Calculated properties

Crystal & Symmetry & Theory & Result & expt. \\
\hline
C$_{28}$H$_{24}$N$_2$O$_2$S & C2, #5 & r²SCAN+rVV10 & bulk over shear modulus 3.73; longitudinal sound speed 3.41 km/s; transverse sound speed 1.51 km/s; mean sound speed 1.71 km/s; Debye temperature 241 K; minimum lattice thermal conductivity 0.80 W/(m K) & - \\
YAg$_2$ScSe$_4$ & P2/m, #10 & r2SCAN & gap slope with pressure -21.1 meV/GPa; theoretical gap slope with log volume 1.33 eV; theoretical least direct gap slope with log volume 1.30 eV; hydrostatic bulk modulus 63.3 GPa & - \\
Ac$_2$VN$_3$ & C2/c, #15 & r2SCAN & resistivity times mean free path along worst axis 70.0 ×10⁻¹⁶ Ω m²; spin polarisation of current -2 % & - \\
Cs$_2$Cu$_2$GeBr$_6$ & C2/m, #12 & HSE06 & theoretical least direct gap 2.30 eV; theoretical band gap with spin-orbit coupling 2.02 eV & - \\
Ce$_2$Np$_2$N$_7$ & Fd-3m, #227 & r²SCAN shifted to the HSE06 gap & direct absorption at 589 nm 3.8 per μm; efficiency of an ideal solar cell 0.5 μm thick by direct absorption 17.8 % & - \\
Rb$_2$AcNpTe$_4$ & P2/m, #10 & r²SCAN+rVV10 shifted to the HSE06 gap & refractive index at long wavelengths 2.37; electronic permittivity 5.60; refractive index at 589 nm 2.63; birefringence at long wavelengths 0.182; birefringence at 589 nm 0.353; onset of direct absorption at 1 per μm 2.34 eV & - \\
39H-SiC & - & r2SCAN & elastic constant (C11) 524 GPa; elastic constant (C12) 110 GPa; elastic constant (C13) 51.3 GPa; elastic constant (C33) 575 GPa; elastic constant (C44) 173 GPa; elastic constant (C14) -4.4 GPa & - \\
RbTlNiBr$_4$ & P2$_1$/m, #11 & r²SCAN+U+rVV10 & sizes of spin moments (with spin-orbit coupling, Ni) 1.63 μB & - \\
CsZnUS$_3$ & Cmcm, #63 & r²SCAN+rVV10 & mean Bader basin volume (Cs) 37.3 Å³; mean Bader basin volume (Zn) 13.2 Å³; mean Bader basin volume (U) 21.3 Å³; mean Bader basin volume (S) 32.2 Å³ & - \\
Mg$_2$Mn$_3$O$_8$ & Pmn2$_1$, #31 & r²SCAN+U & theoretical band gap 2.17 eV & - \\
K2CuPu3O12 & P-1 & r²SCAN+U & electrons per atom (filled shells, K 3p) 6.0; band centre from the valence band top (filled shells, K 3p) -12.07 eV; electrons per atom (filled shells, Cu 3d) 9.2; band centre from the valence band top (filled shells, Cu 3d) -2.18 eV; electrons per atom (filled shells, Pu 6d) 1.6; band centre from the valence band top (filled shells, Pu 6d) -3.93 eV & - \\
NH$_4$CrF$_4$ & P4$_2$/mbc, #135 & r²SCAN+U+rVV10 & quadrupole coupling size (H) 0.198 MHz; highest NQR line (H) 0.149 MHz; field gradient Vzz (Cr) -4.18 ×10²¹ V/m²; field gradient's asymmetry (Cr) 0.03; quadrupole coupling size (Cr) 15.2 MHz; highest NQR line (Cr) 7.58 MHz & - \\
HoPtSi & Pnma, #62 & r2SCAN & elastic constant (C11) 209 GPa; elastic constant (C12) 81.1 GPa; elastic constant (C13) 94.7 GPa; elastic constant (C22) 261 GPa; elastic constant (C23) 133 GPa; elastic constant (C33) 233 GPa & - \\
LaPdGa & P-62m, #189 & r2SCAN & electrons per atom (filled shells, La 5d) 2.1; band centre from the Fermi level (filled shells, La 5d) -2.34 eV; electrons per atom (filled shells, La 4f) 0.2; band centre from the Fermi level (filled shells, La 4f) -1.87 eV; electrons per atom (filled shells, Pd 4d) 9.2; band centre from the Fermi level (filled shells, Pd 4d) -3.49 eV & - \\
YbMoO$_4$Cl & P-1, #2 & r2SCAN & gap slope with pressure 36.2 meV/GPa; theoretical gap slope with log volume -2.28 eV; theoretical least direct gap slope with log volume -2.14 eV; log moment slope with log volume 0.03; hydrostatic bulk modulus 63.0 GPa & - \\
Ba$_6$Au$_3$Bi & P2$_1$/m, #11 & r2SCAN & electrons per atom (filled shells, Bi 6p) 4.9; band centre from the Fermi level (filled shells, Bi 6p) -1.78 eV & - \\
AgMnZrS$_4$ & Imma, #74 & r2SCAN & distance to the next valence band of its spin 0.30 eV & - \\
BaNi$_2$Bi$_2$ & I4/mmm, #139 & r2SCAN & formation energy -0.34 eV per atom & - \\
SiS2-type BeI$_2$ & - & r²SCAN+rVV10 & energy above hull 13 meV/atom; cohesive energy 2.90 eV/atom; density 4.28 g/cm³; formation energy with spin-orbit coupling -0.618 eV/atom & density 4.325 g/cm³ (orthorhombic, 298 K); BeI2 (phase not stated): cohesive energy 2.52 eV per atom (heats of formation), formation enthalpy -192.5 kJ/mol, or -0.665 eV/atom (298.15 K) \\
FrNi(SeO$_4$)$_2$ & P-1, #2 & r²SCAN+U shifted to the HSE06 gap & refractive index at 589 nm (at 53° from b) 1.83; refractive index at 589 nm (at 46° from c) 2.21; refractive index at 589 nm (at 23° from a) 2.26 & - \\
Sc$_4$NiAu$_2$Zn & R-3m, #166 & r2SCAN & volume 18.3 Å³ per atom & - \\
Sr$_2$Ag$_7$In & P-4m2, #115 & r2SCAN & plasma frequency 4.67 eV; rms Fermi velocity 7.41 ×10⁵ m/s; resistivity times mean free path 17.6 ×10⁻¹⁶ Ω m²; lowest plasma frequency 4.61 eV; highest plasma frequency 4.79 eV; resistivity times mean free path along best axis 17.0 ×10⁻¹⁶ Ω m² & - \\
Rb$_2$MnPu$_2$Se$_6$ & C2/m, #12 & r²SCAN+rVV10 & formation energy -1.46 eV per atom & - \\
Rh$_2$CuAl$_3$ & P4/mmm, #123 & r2SCAN & states at the Fermi level per eV per atom of its element (Rh 4d) 0.32; states at the Fermi level per eV per atom of its element (Cu 3d) 0.055; states at the Fermi level per eV per atom of its element (Al 3p) 0.14 & - \\
schafarzikite (FeSb$_2$O$_4$) & - & HSE06 & theoretical least direct gap 1.95 eV; theoretical band gap with spin-orbit coupling 1.94 eV & - \\
vacancy-ordered double perovskite Cs$_2$HfBr$_6$ & Fm-3m, #225 & r²SCAN+rVV10 & energy above hull 0.0 meV/atom; cohesive energy 3.83 eV/atom; density 4.92 g/cm³; formation energy with spin-orbit coupling -1.922 eV/atom & formation enthalpy -1793 kJ/mol (298 K) \\
Ca$_2$NiIr$_3$ & R-3m, #166 & r2SCAN & reflectance (450 nm) 64 %; reflectance (550 nm) 67 %; reflectance (633 nm) 71 %; reflectance (650 nm) 71 % & - \\
K$_2$CdCrCl$_6$ & P2$_1$/c, #14 & r²SCAN+U+rVV10 & nearest neighbours (Cr–Cl) 2.41 Å; nearest neighbours (Cd–Cl) 2.50 Å; nearest neighbours (K–Cl) 3.10 Å & - \\
Mn$_2$ZnIn & P4/mmm, #123 & r2SCAN & log moment slope with log volume 0.53; hydrostatic bulk modulus 79.6 GPa & - \\
KV(SO4)2 & C2/m & r²SCAN+U shifted to the HSE06 gap & onset of direct absorption at 1 per μm 4.74 eV; theoretical onset above band gap 1.52 eV; onset of direct absorption at 10 per μm 4.92 eV; direct absorption at 589 nm 0.00 per μm; efficiency of an ideal solar cell 0.5 μm thick by direct absorption 0.3 % & - \\
Sc$_2$MgPd$_2$ & P4/mbm, #127 & r2SCAN & volume 19.1 Å³ per atom & - \\
Ag4Al7 & C2/m & r2SCAN & unscreened plasma energy of free electrons 6.70 eV; least unscreened plasma energy over polarisations 6.26 eV; lowest plasmon 13.88 eV; plasmonic quality −ε1/ε2 at 633 nm 1.0; sunlight absorbed by an opaque piece 20 %; daylight through a 10 nm film 12 % & - \\